According to HSE06, a defect pair of a silicon vacancy defect and phosphorus substituting for silicon (VSi–PSi) in zinc-blende SiC (3C polytype, charge 0, spin 3/2, about Cs symmetry, nucleus: C with 3 Si at 1.84 Å, with the most spin) has a smallest-magnitude principal value of the ¹³C hyperfine tensor of 21.8 MHz, a ¹³C hyperfine tensor eigenvalue with the second-largest absolute value of 21.8 MHz, a largest-magnitude principal component of the carbon-13 HFC tensor of 80.7 MHz and a core spin-polarisation contribution to the ¹³C Fermi contact term of -22.6 MHz. According to r2SCAN, an N vacancy complexed with O near the interface of coherently strained Al0.25Ga0.75N on GaN(0001) (1.0 Å into the Al0.25Ga0.75N from interface 1, the Ga face, (0001), of GaN against Al0.25Ga0.75N) (remark: one site in one model; shallow levels aren't counted) has a q (E_VBM ≤ EF ≤ E_CBM, GaN) of 1 e. According to r2SCAN ΔSCF on r2SCAN+rVV10 geometries, an F atom (bonded to Si, and to Hf of the surface) of intact adsorbed SiF2 on HfO2 (amorphous, 6.7 surface OH per nm²) (coverage 0.84 per nm²) (remark: its lab check passed, but had no case like this; one small patch, and a learned potential made the glass) has a F 1s core ionization energy (relative to the vacuum level of the surface with no adsorbate, calibrated using one experimental peak) of 690.38 eV. At the PBEsol on HSE06 geometries level, a defect pair of niobium substituting for zirconium and chlorine substituting for oxygen (NbZr–ClO) in m-ZrO2 (charge -1, spin 1/2, on the O site with 3 Zr at a mean 2.09 Å, about C1 symmetry, nucleus: Nb with 6 O at 2.12 to 2.34 Å and 1 Cl at 2.39 Å, part of the defect and with the most spin) shows a net spin within the atom's Voronoi cell of 0.681 electrons. At the PBEsol level, the band of the C-H stretch of CH2 bonded to two C (the higher in wavenumber of 2 such; one mode per cell) at the reacting site after the step Ru(chd)(CO)3 → Ru(chd)(CO)2* + CO (chd = 1,3-cyclohexadiene) on β-Si3N4(0001) covered with NH2 (6.0 nm⁻²) and NH (6.0 nm⁻²) (1.5 nm² cell) (remark: not checked against measurements; the product may have lower forms) shows an absolute IR intensity A per cell (E-field perpendicular to the surface) of 12 km/mol. At the r2SCAN+rVV10 on rev-vdW-DF2 geometries level, an ordered monolayer of the carboxylic acid C13H26O2 (R-COOH → RCOO* + ½ H2, R = dodecyl) on unmodified RuAl (110) surface (3.99 molecules per nm², 1 per cell) (remark: this kind of calculation missed its lab check; r2SCAN+rVV10's magnetism here may be an artefact; such changes were mostly too negative) shows a work function difference (coated minus uncoated) of -1.10 eV. At the r2SCAN level, Sb substituted for Si at the coincidence interface of tetragonal MoSi2(110) and the Ru(0001) surface (substituting on the most open Si site, one solute atom per 1.24 nm², matched at 7:19 surface cells, rotated by 4.2°, Ru strained by 1.6% and 1.3%) (remark: not checked against measurements; an idealized interface, with no sites tried inside the Ru) shows a segregation energy relative to a substitutional site in bulk MoSi2 (negative = favorable segregation) of -0.48 eV. According to TASK on r2SCAN geometries, the F-43m SiGe host with cadmium incorporated at 3.12% of the silicon lattice positions (7.3×10²⁰ cm⁻³) (ordered alloy, periodic array of neutral dopants, at the undoped r2SCAN lattice, no spin-orbit coupling) (remark: not checked against measurements; its carriers are neither clearly free nor bound) has a change in energy on doping of the lowest minority-spin level arising from the splitting of the conduction band edge of 0.065 eV, a minority-spin spectral weight of the lowest CBM sublevel of 87 %, a dopant-induced shift ΔE of the second-lowest sublevel of the minority-spin conduction-band edge of 0.212 eV and a minority-spin spectral weight carried by the second-lowest level arising from the splitting of the conduction band minimum (CBM) of 9 %. At the PBEsol level, the band of the antisymmetric Mo-Cl stretch of Cl bonded to Mo (one mode per cell) at the reacting site after the step O-MoCl4* + H2S → O-MoCl3(SH)* + HCl (earlier: MoCl5 binds at O-H and loses Cl as HCl) on α-cristobalite SiO2(101) with 4.9 single silanols per nm² (1.6 nm² cell) (remark: the product may have lower forms) shows a mean bond length ⟨r⟩ of the stretching bonds of 2.277 angstrom. At the DD-RSH-CAM level, the carbon interstitial (C_{i}) in ordered In0.25Al0.75As in P-43m (an ordered alloy) (remark: a charge may not be stable; a lower state may be missing; this method missed its lab check) shows a q_min (lowest stable charge state) of -2 e. According to r2SCAN, an O atom (bonded to 2 Ga and 1 Zn; 3.55 Å from the defect) at an O vacancy holding one H (charge -1; as H on metal; the missing O was bonded to 1 In, 1 Ga and 2 Zn; nearest metals Zn at 1.5 Å, Ga at 1.7 Å, Zn at 2.0 Å, In at 2.6 Å and Ga at 3.5 Å) in amorphous In-Ga-Zn oxide (In:Ga:Zn = 1:3:6) (remark: such values missed their lab check; a learned potential made the glass; metals trap two of the electrons, and in HSE06 such forms are almost never as stable as charge +1) has a NQCC C_Q for ¹⁷O of 4.90 MHz and a quadrupolar asymmetry parameter ηQ of 0.74. According to HSE06, a defect pair of the hydrogen interstitial and a substitutional silver dopant (H_{i}–Ag_{Si}) in Si (in its lowest form at each charge) has a change in defect formation energy at -1.5% volumetric strain under hydrostatic deformation, charge state -1, Fermi level at the VBM of 83 meV, a strain-induced change in formation energy of the defect in charge state -1 with the Fermi level at the valence band maximum, most favourable orientation, (001) biaxial strain of -2% of 2 meV, a ΔE_form (-1% strain, uniaxial stress ∥ [110], q = -1, EF at VBM, most stable orientation) of -102 meV and a ΔE_form (+1% strain, uniaxial stress ∥ [110], q = -1, EF at VBM, most stable orientation) of -124 meV. At the ωB97M-V/C-PCM//B3LYP-D4 level, Ge–N bond scission by H3PO4(aq) in the GeF3-NHGe(OH)3 cluster model of an oxidized Ge nitride surface (3 further explicit waters, etchant at 1 mol/L, associative path) (remark: this method missed its lab check) shows a Gibbs free energy of activation ΔG‡ at 25 °C for the greatest climb from the reactants or any previously reached minimum of 64.9 kJ mol⁻¹ and a log10 of the Eyring rate constant per bond (s⁻¹) at 25 °C and 1 M etchant of 1.4. According to PBE0-D3(BJ) on r2SCAN+rVV10 geometries, the reaction Nb-O + NH3 → Nb-NH2 + H-O of one molecule with one Nb-O bond in Nb2O5 with an amorphous structure (mean over 3 typical bonds) (remark: the same calculation in r2SCAN+rVV10 missed its lab check on reaction energies; a learned potential made the glass; the search is unsure in glasses with a metal; at some sites the attacked bond doesn't fully break) has an overall reaction energy from the free gas molecule and guest-free glass to the product (negative if downhill) of 0.40 eV. According to binary-encounter-Bethe (BEB) theory on G0W0 levels//ωB97X-D3(BJ), gaseous Mo(EtCp)2 (name: bis(ethylcyclopentadienyl)molybdenum) (remark: not checked against measurements) has a total EI cross section (50 eV) of 42.9 Å², a total EI cross section (70 eV) of 44.4 Å², a total EI cross section (100 eV) of 42.6 Å², a total EI cross section (200 eV) of 33.2 Å², a total EI cross section (500 eV) of 19.2 Å² and a total EI cross section (1000 eV) of 11.6 Å². At the r2SCAN level, low-density amorphous InGaZnO4 (mass density 5.53 g/cm³) containing an O_i defect (at a site where it rests at charge 0 as a peroxide ion, with O bonded to Zn at 1.89 Å, In at 2.10 Å, and O bonded to Ga at 1.88 Å, Zn at 2.13 Å) (remark: a learned potential made the glass; not checked against measurements, and a related check on crystals missed; a single hole may be bound too weakly; one site in one model) shows a transition level ε(2-/-) measured down from the CBM of 0.57 eV and a transition level ε(2-/-) measured from the VBM of 0.68 eV.